{"formula": "Na2Cu2ZrSe4", "sg": "C2/m", "xc": "HSE06", "conduction-band effective mass [m_e]": 0.38}
{"formula": "MgMo2O4 (magnesium molybdenum oxide)", "sg": "No. 227", "case": "at 3 GPa", "xc": "MS-PBEl", "V/N [Å³/atom]": 11.1}
{"formula": "La6SbPSe4", "sg": "No. 12", "xc": "PBEsol", "DOS within ~0.4 eV of E_F [states/eV per atom]": 0.492, "polycrystalline shear modulus in the Voigt-Reuss-Hill approximation [GPa]": 37.64, "Hill-averaged Young's modulus [GPa]": 96.24, "Poisson's ratio (Voigt–Reuss–Hill average)": 0.279, "longitudinal wave velocity of the polycrystalline aggregate [km/s]": 4.383, "transverse elastic wave velocity in the polycrystal [km/s]": 2.428}
{"formula": "Cd5S2Te3", "sg": "Imm2", "xc": "PET-OMat-S+D3(BJ) (machine-learned potential)", "remark": "without LO-TO splitting", "highest-frequency Γ mode without LO–TO splitting [cm-1]": 264}
{"formula": "ZrTi5W2Zn4", "sg": "I4/mmm", "xc": "r2SCAN+D3(BJ)", "V/N [Å³/atom]": 15.8}
{"formula": "HgPbTeSe", "sg": "No. 25", "xc": "LDA", "remark": "doubtful: it includes the strain energy of another functional's geometry", "energy of mixing ΔE_mix (reference states: HgPbSe2 and HgPbTe2, both in space group P-4m2) [meV per atom]": -0.742}
{"formula": "Y-Sc-Cu compound YSc3Cu4", "sg": "No. 123", "xc": "MS-B86bl", "computed VBM–CBM gap [eV]": 0.00}
{"formula": "NaIn3P2Te2", "sg": "P-4m2", "case": "-2% biaxial strain in the (001) plane", "xc": "PBEsol", "remark": "without LO-TO splitting", "highest-frequency Γ mode without LO–TO splitting [cm-1]": 316}
{"formula": "B4P3Sb", "sg": "Amm2", "case": "+0.75% uniaxial strain along [100]", "xc": "r2SCAN", "unit-cell edge length a [Å]": 3.356, "b [Å]": 6.682, "unit cell dimension c [Å]": 9.456, "volumetric mass density [g/cm3]": 4.040, "avg. NN distance r_NN [Å]": 1.993, "shortest B–X distance (X in the first shell) [Å]": 1.926}
{"formula": "HfPt4Se9Te", "sg": "No. 156", "case": "biaxially strained by +0.8% in the (0001) plane", "xc": "HSE06+D3(BJ)", "V/N [Å³/atom]": 20.6}
{"formula": "Pb7ZnTe8 (lead zinc telluride)", "sg": "No. 47", "xc": "PBEsol", "lowest optical phonon frequency at Γ (imaginary shown as negative) [cm-1]": -96.81}
{"formula": "LaMoN3 (lanthanum molybdenum nitride)", "sg": "No. 11", "xc": "HSE06", "V/N [Å³/atom]": 16.7}
{"formula": "Nb-Fe-In compound NbFe2In", "sg": "No. 225", "case": "biaxially strained by -1% in the (110) plane", "xc": "HSE06", "remark": "without LO-TO splitting", "highest-frequency Γ mode without LO–TO splitting [cm-1]": 289}
{"formula": "ScIn2AlN4", "sg": "R-3m", "case": "at 2 GPa", "xc": "r2SCAN", "computed lowest direct bandgap [eV]": 2.342}
{"formula": "Cd3Zn2Se2Te3", "sg": "No. 160", "xc": "LDA", "V/N [Å³/atom]": 28.7}
{"formula": "Hg3In3As2PSe3", "sg": "No. 8", "xc": "r2SCAN+rVV10", "remark": "doubtful: it includes the strain energy of another functional's geometry", "energy of mixing ΔE_mix (reference states: HgInAsSe and HgInPSe, both in space group R3m) [meV per atom]": 0.238}